Computed values

[hybrid DFT (HSE06)] trigonal IrPbRbH6 (space group No. 156): calculated energy gap = 2.83 eV
[HISS] orthorhombic gallium niobate (space group No. 63): calculated direct band gap = 6.362 eV